Task: estimate the GGA-PBEsol result for the band of the symmetric N-H stretch of weakly hydrogen-bonded NH2 bonded to Si (2 modes per cell) at the reacting site after the step N-H* + HfCl4 → N-HfCl3* + HCl on NH2-terminated α-cristobalite SiO2(101) (4.9 NH2/nm²) (1.6 nm² supercell) (remark: one of several forms of this termination; the product may have lower forms).
Answer: mean length of the stretching bonds 1.028 Å